{"formula": "La2Ti2SiO9", "sg": "C2/m, monoclinic", "case": "missing Si atom", "xc": "r²SCAN with HSE06 band edges", "zero-phonon transition energy for electron capture by the q = 0 defect [eV]": 2.31, "Franck–Condon shift for electron capture at charge 0 [eV]": 1.18, "mean energy of the phonons coupled to electron capture by a center of charge 0 [meV]": 115, "classical nonradiative multiphonon (NMP) barrier for electron capture in charge state 0 [eV]": 0.27, "luminescence band maximum for radiative capture of an electron by the defect with charge 0 [eV]": 1.13, "photoluminescence linewidth at 300 K for recombination of a conduction-band electron with the defect in charge state 0 [eV]": 0.88}
{"formula": "Na3BP2", "sg": "P21/c, monoclinic", "case": "P self-interstitial", "xc": "r²SCAN with HSE06 band edges", "zero-phonon transition energy for electron capture by the q = 0 defect [eV]": 1.39, "Franck–Condon shift for electron capture at charge 0 [eV]": 0.45, "mean energy of the phonons coupled to electron capture by a center of charge 0 [meV]": 44, "S (Huang–Rhys, lower bound) for e⁻ capture at q = 0": 10.3, "classical nonradiative multiphonon (NMP) barrier for electron capture in charge state 0 [eV]": 0.49, "luminescence band maximum for radiative capture of an electron by the defect with charge 0 [eV]": 0.94}
{"formula": "Al4GeO8", "sg": "C2/m, monoclinic", "case": "N on the O site, 4i position, fractional coordinates 0.44, 0, 0.08", "xc": "r²SCAN with HSE06 band edges", "remark": "further charges may be stable", "N_unpaired (q = 0)": 1, "N_unpaired (q = -1)": 0.00}
{"formula": "CaMg3SiN4", "sg": "I41/a, tetragonal", "case": "missing N atom, at (0.1, 0.42, 0.45), Wyckoff 16f", "xc": "r²SCAN with HSE06 band edges", "remark": "further charges may be stable", "(+3/+2) thermodynamic transition level above the valence band edge [eV]": 0.55, "(+3/+2) thermodynamic transition level below the conduction band edge [eV]": 3.15, "(+2/+1) thermodynamic transition level above the valence band edge [eV]": 1.05, "(+2/+1) thermodynamic transition level below the conduction band edge [eV]": 2.66, "(+1/0) thermodynamic transition level above the valence band edge [eV]": 3.44, "(+1/0) thermodynamic transition level below the conduction band edge [eV]": 0.27}
{"formula": "Cu2Ga2TeS3", "sg": "C2, monoclinic", "case": "(20-1) surface plane, outermost layer S, subsurface Ga, from the bulk band edges", "xc": "DFT-r2SCAN", "ionization potential [eV]": 5.24}
{"formula": "ordered Ba0.75Sr0.25O", "sg": "Cmmm, orthorhombic", "case": "(010) surface plane, outermost layer BaSrO2, subsurface Ba2O2, from the bulk band edges", "xc": "DFT-r2SCAN", "CBM depth below vacuum [eV]": 1.02}
{"formula": "spodumene (LiAlSi2O6)", "case": "N on the O site, 8f position, fractional coordinates 0.11, 0.42, 0.14, synthesis conditions most favouring the defect", "xc": "r²SCAN with HSE06 band edges", "remark": "further charges may be stable", "formation energy (EF = Eg/2) [eV]": 1.69}
{"formula": "ordered Cd0.5Zn0.5Te", "sg": "P-4m2, tetragonal", "case": "Te self-interstitial", "xc": "r²SCAN+rVV10 with HSE06 band edges", "(+1/0) thermodynamic transition level above the valence band edge [eV]": 0.24, "(+1/0) thermodynamic transition level below the conduction band edge [eV]": 1.58}
{"formula": "gadolinium ruthenium phosphide GdRu2P2", "sg": "I4/mmm, tetragonal", "case": "(103) surface plane, outermost layer Ru, subsurface P", "xc": "DFT-r2SCAN", "half the trace of the surface stress tensor (tensile positive) [N/m]": 1.2}
{"formula": "bismuth niobium oxide Bi7Nb3O18", "sg": "P1, triclinic", "case": "Bi self-interstitial, optimal growth conditions for forming the defect", "xc": "r²SCAN with HSE06 band edges", "remark": "further charges may be stable", "charge-state +3 formation energy (EF at the VB maximum) [eV]": -3.97, "charge-state +1 formation energy (EF at the VB maximum) [eV]": 1.54}
{"formula": "Ca2SiSe4", "sg": "Pnma", "case": "interstitial Se", "xc": "DFT-HSE06", "(+2/+1) thermodynamic transition level above the valence band edge [eV]": 0.52, "(+2/+1) thermodynamic transition level below the conduction band edge [eV]": 2.93, "(+1/0) thermodynamic transition level above the valence band edge [eV]": 0.58, "(+1/0) thermodynamic transition level below the conduction band edge [eV]": 2.87, "(0/-2) thermodynamic transition level above the valence band edge [eV]": 2.35, "(0/-2) thermodynamic transition level below the conduction band edge [eV]": 1.10}
{"formula": "calcium iron rhodium oxide Ca2FeRhO6", "sg": "P-1, triclinic", "case": "(001) surface plane, outermost layer half a plane of Fe, subsurface O", "xc": "DFT-r2SCAN", "half the trace of the surface stress tensor (tensile positive) [N/m]": -1.2}